Computed values

Cs3W2Si2N8 [Pmm2, #25]
functional: r2SCAN
ΔHf: -0.72 eV per atom

K3TlNbO3F3 [I4mm]
functional: r²SCAN+rVV10
ΔHf: -2.69 eV per atom

KZr30Ge6Si2N10Te4 [P2/m, #10]
functional: r2SCAN
ΔHf: -1.29 eV per atom

Lu2MgNiO6 [P2_1/c, #14]
functional: r²SCAN+U
ΔHf: -2.82 eV per atom

Ni2RhSi6 [Cmmm, #65]
functional: r2SCAN
ΔHf: -0.23 eV per atom

KZnAs [P6_3/mmc, #194]
functional: r2SCAN
ΔHf: -0.61 eV per atom

Zn24Se6S17 [Pm]
functional: r2SCAN
ΔHf: -0.89 eV per atom

Li2CaRuSi [P4/nmm]
functional: r2SCAN
ΔHf: -0.39 eV per atom

BaCaZn2Ga2O7 [Pna21]
functional: r2SCAN
ΔHf: -2.33 eV per atom

CuHgBeGaTe4 [I-4, #82]
functional: r²SCAN+rVV10
ΔHf: -0.28 eV per atom

Cs3C14 [P-3m1]
functional: r²SCAN+rVV10
ΔHf: -0.07 eV per atom

Sc5Ta3B4C6 [P3m1, #156]
functional: r2SCAN
ΔHf: -0.79 eV per atom

RuB2 (ruthenium diboride) [R-3m, #166]
functional: r2SCAN
ΔHf: -0.27 eV per atom

Ag2TeF6 [P4_2/mnm, #136]
functional: r²SCAN+rVV10
ΔHf: -1.70 eV per atom

HgTiNbAsS2 [R3m, #160]
functional: r²SCAN+rVV10
ΔHf: -0.98 eV per atom

Nb3V5O20 [P4, #75]
functional: r2SCAN
ΔHf: -2.65 eV per atom